Computed values

CuSnBi (space group F-43m), at 3 GPa by HSE12 → calculated band gap E$_{g}$ 0.0 eV
Ba$_{10}$MgCd (space group No. 139) by PBEsol → calculated band gap E$_{g}$ 0.0 eV
Ca$_{2}$ZnWO$_{6}$ (space group No. 87) by HSE06 (remark: doubtful) → CBM effective mass 2.06 m_0
LiVCoAl (space group No. 216), +2.4% isotropic strain within the (001) plane by B1WC → calculated E$_{g}$^dir 1.466 eV, E$_{strain}$ 11.58 meV atom⁻¹, average in-plane stress (tensile positive) 6.854 GPa
AgGaSe2 (space group P-4m2), +2.4% uniaxial strain along [110], other dimensions held by PBEsol → E$_{strain}$ 2.802 meV atom⁻¹, longitudinal stress in uniaxial tension (+) or compression (−) 1.644 GPa
MgCu2GeTe4 (space group I-42m), +3% biaxial strain in the (001) plane by r2SCAN → out-of-plane strain normal to (001) -3.682 %
AlB2-type TaB2 (space group P6/mmm), -3% uniaxial strain along [11-20] by HSE06 → density of states within about 0.2 eV of the Fermi energy 0.281 states/eV per atom, Fermi-surface average of v$_{F}$ 10.37 10⁵ m/s, E$_{strain}$ 15.65 meV atom⁻¹, longitudinal stress in uniaxial tension (+) or compression (−) -18.83 GPa
Li$_{2}$BaSe$_{2}$ (space group No. 164) by PBEsol → birefringence Δn (n$_{e}$ − n$_{o}$) -0.005
Pt5Ag (space group P4/mmm) by LDA (remark: doubtful: it includes the strain energy of another functional's geometry) → formation energy per atom 0.0 eV/atom
KInO$_{2}$ (space group No. 194) by N12 → K$_{0}$ 96 GPa
Sr$_{3}$GaO (space group No. 221) by r2SCAN (remark: without LO-TO splitting) → ω$_{max}$(Γ) 250 cm-1
WC-type molybdenum phosphide, +3% biaxial (11$\bar{2}$0) strain at constant perpendicular cell length by HSE06 → lowest zone-center optical phonon frequency (negative if imaginary) 368.5 cm-1
VW$_{2}$CN$_{2}$ (space group No. 38), at the lattice parameters of NbW$_{2}$CN$_{2}$ by BLYP → density of states within about 0.2 eV of the Fermi energy 0.405 states/eV per atom
Mg$_{2}$ZrPd (space group No. 123) by mBEEF → calculated band gap E$_{g}$ 0.0 eV
AuAlS$_{2}$ (space group No. 166) by PBEsol → orientationally averaged electronic relative permittivity ε$_{r}$,∞ 8.133, orientationally averaged refractive index in the long-wavelength limit 2.852, birefringence Δn (n$_{e}$ − n$_{o}$) 0.366
SiGe3 (space group R3m), -3% biaxial strain in the (0001) plane by PBEsol → lowest zone-center optical phonon frequency (negative if imaginary) 52.54 cm-1
marcasite iron disulfide (space group No. 58), +1.5% biaxial (001) strain at constant perpendicular cell length by HSEsol → calculated band gap E$_{g}$ 2.2 eV
NiWTe (space group P3m1) by optB88-vdW → lowest zone-center optical phonon frequency (negative if imaginary) 93.15 cm-1
Rb$_{2}$KTcO$_{4}$ (space group No. 82), 7.5 GPa by r2SCAN → total (electronic + ionic) dielectric constant 7
MgZn$_{4}$S$_{4}$Se (space group No. 160), +1% isotropic strain within the (0001) plane by LC-ωPBE → calculated E$_{g}$^dir 7.589 eV
TaHfSe$_{4}$ (space group No. 10) by HSE06+D3(BJ) → density of states within about 0.4 eV of the Fermi energy 0.289 states/eV per atom
Ca$_{2}$LaSc (space group No. 99) by PET-OMat-S (machine-learned potential) → c$_{44}$ 17.82 GPa, ν$_{H}$ 0.271, longitudinal sound speed in the polycrystalline material 3.581 km/s, aggregate shear-wave velocity V$_{S}$ 2.006 km/s, elastic Debye temperature θ$_{D}$ 201.1 K
HfZrTiS6 (space group P3m1), uniaxially strained by +1.5% along [11-20], zero transverse strain by HISS (remark: doubtful: the cells may differ in a second way, such as a distortion that only some of them made, so their differences needn't come from the stated change) → calculated band gap E$_{g}$ 1.6 eV
Sn3SeS5 (space group P3m1) by r2SCAN+D3(BJ) → calculated band gap E$_{g}$ 1.2 eV